Calculated properties

Calculations on a vacuum-separated ZrO2 (011) slab containing 6 cation planes and constructed from the non-centrosymmetric orthorhombic structure (space group Pca2_1) (polar axis c, with 1 × (OH⁻ added on the positive face and H⁺ added on the negative face) per 38 Å² cell) with LDA on r2SCAN+rVV10 geometries (remark: not checked against measurements; the bare film is only metastable) yield a reaction energy ΔE per +/− charge pair deposited on the surfaces of the adsorbate-free slab, with H2O as reactant (negative if downhill) of -3.310 eV.